Simulation summary

* monoclinic W2Mo7Pt3 (Pm): DFT (PBEsol) lattice constant a 5.565 Å, lattice constant b 3.918 Å, c lattice constant 8.795 Å
* tetradymite Bi2Te2S: r²SCAN+D3(BJ) lattice constant a 4.254 Å, c lattice constant 30.47 Å; vs lab value: a = 4.238, c = 29.589 Å (tetradymite)
* orthorhombic cobalt monoboride (CoB) (Cmcm): DFT (r2SCAN) lattice constant a 2.842 Å, lattice constant b 7.134 Å, c lattice constant 3.012 Å, crystal density 7.584 g/cm^3, ⟨dNN⟩ 1.944 Å, avg. distance from Co to its 7 NNs 2.099 Å; vs lab value: CoB (Pnma): density 7.25 g/cm³ (single crystal, 291 K, specific gravity)
* rhombohedral MnGa (R-3m), iron substitutional on manganese (FeMn) (site 1 of 3), 1 in 13: DFT (r2SCAN) lattice constant a 12.77 Å, c lattice constant 7.971 Å, average nearest-neighbor distance at the 12-coordinate dopant site 2.584 Å, relative change in mean atomic volume 1.316 %
* triclinic Ag4Hg3Sn2Se9 (P1): DFT (PBEsol) lattice constant a 7.387 Å, lattice constant b 7.400 Å, c lattice constant 10.45 Å
* orthorhombic ScZr2P (Cmcm): DFT (r2SCAN) lattice constant a 3.570 Å, lattice constant b 10.60 Å, c lattice constant 8.495 Å, crystal density 5.338 g/cm^3, ⟨dNN⟩ 2.703 Å, shortest interatomic distance 2.687 Å
* monoclinic InAlTe3 (Cc), zinc substitutional on aluminum (ZnAl), 1 in 6: DFT (r2SCAN) lattice constant a 7.506 Å, lattice constant b 13.12 Å, c lattice constant 7.336 Å, average nearest-neighbor distance at the 4-coordinate dopant site 2.657 Å, relative change in mean atomic volume -1.084 %
* monoclinic Pb3Sn2HgTe6 (Pm): DFT (PBEsol) lattice constant a 7.736 Å, lattice constant b 4.458 Å, c lattice constant 10.96 Å
* Ti6PtGe2 (P-62m): DFT (r2SCAN) lattice constant a 7.197 Å, c lattice constant 3.292 Å
* L12 VCo3, platinum substitutional on vanadium (Pt_V), 1 in 8: DFT (r2SCAN) lattice constant a 3.490 Å, average nearest-neighbor distance at the 12-coordinate dopant site 2.500 Å, relative change in mean atomic volume 1.209 %
* triclinic H3Sn2PCO3Cl2 (P-1): r²SCAN+rVV10 lattice constant a 4.699 Å, lattice constant b 6.059 Å, c lattice constant 13.56 Å
* tetragonal ordered Cd0.875Zn0.125O (P4/mmm), antimony substitutional on cadmium (SbCd) (site 3 of 4), 1 in 14: DFT (r2SCAN) lattice constant a 4.714 Å, c lattice constant 9.412 Å, average nearest-neighbor distance at the 6-coordinate dopant site 2.304 Å, relative change in mean atomic volume 1.987 %
* rhombohedral Mn4Co3 (R-3), cadmium substitutional on manganese (CdMn) (next to 6 Co and 2 Mn), 1 in 16: DFT (r2SCAN) lattice constant a 10.87 Å, c lattice constant 5.026 Å, average nearest-neighbor distance at the 8-coordinate dopant site 2.548 Å, relative change in mean atomic volume 2.471 %
* platinum dialuminide (PtAl2), (311)-oriented film, about 7 Å thick: DFT (PBEsol) lattice constant a 4.169 Å, lattice constant b 13.83 Å, ⟨dNN⟩ 2.466 Å, out-of-plane distance between the outermost atoms 5.973 Å
* tetragonal FePt3 (P4/mmm), magnesium substitutional on platinum (MgPt) (site 2 of 2), 1 in 24: DFT (r2SCAN) lattice constant a 3.913 Å, c lattice constant 3.832 Å, average nearest-neighbor distance at the 12-coordinate dopant site 2.747 Å, relative change in mean atomic volume 0.105 %
* HfTa3C2 (P-3m1), Ti substituting for Hf, 1 in 6: DFT (r2SCAN) lattice constant a 6.278 Å, c lattice constant 5.008 Å, average nearest-neighbor distance at the 3-coordinate dopant site 2.186 Å, relative change in mean atomic volume -0.849 %
* Ca2Nb2O7 (Fd-3m), Cr substituting for Nb, 1 in 8: DFT (r2SCAN) lattice constant a 10.37 Å, average nearest-neighbor distance at the 6-coordinate dopant site 1.879 Å, relative change in mean atomic volume -1.835 %
* LaGaSe2 (Pmc21): DFT (r2SCAN) lattice constant a 4.254 Å, lattice constant b 5.870 Å, c lattice constant 8.014 Å
* cubic indium digermanate, manganese substitutional on germanium (MnGe), 1 in 8: DFT (r2SCAN) lattice constant a 9.736 Å, average nearest-neighbor distance at the 6-coordinate dopant site 1.886 Å, relative change in mean atomic volume -0.056 %
* trigonal Cd5ZnSTe5 (P3m1), indium substitutional on cadmium (InCd) (site 4 of 5), 1 in 15: DFT (r2SCAN) lattice constant a 4.519 Å, c lattice constant 22.16 Å, average nearest-neighbor distance at the 4-coordinate dopant site 2.821 Å, relative change in mean atomic volume 0.849 %
* orthorhombic UFe2B6 (Immm), carbon substitutional on boron (CB) (3-fold site), 1 in 18: DFT (PBEsol) lattice constant a 3.109 Å, lattice constant b 6.005 Å, c lattice constant 8.111 Å, average nearest-neighbor distance at the 3-coordinate dopant site 1.658 Å, relative change in mean atomic volume -0.477 %
* WO3 (P21/m): r²SCAN+rVV10 lattice constant a 3.766 Å, lattice constant b 3.758 Å, c lattice constant 7.172 Å, crystal density 7.860 g/cm^3, ⟨dNN⟩ 1.810 Å, avg. distance from W to its 4 NNs 1.863 Å; vs lab value: WO3 (P21/c): density 7.1369 g/cm³ (specific gravity)
* orthorhombic Zr2TiGeO8 (Cmmm), phosphorus substitutional on oxygen (PO) (next to 1 Ge and 2 Zr), 1 in 32: hybrid DFT (HSE06) lattice constant a 6.650 Å, lattice constant b 6.664 Å, c lattice constant 6.267 Å, average nearest-neighbor distance at the 3-coordinate dopant site 2.376 Å, relative change in mean atomic volume 2.696 %
* orthorhombic Zr3Ir2NiZnAl2 (Amm2): DFT (r2SCAN) lattice constant a 3.367 Å, lattice constant b 12.36 Å, c lattice constant 7.211 Å, crystal density 9.251 g/cm^3, ⟨dNN⟩ 2.615 Å, shortest interatomic distance 2.438 Å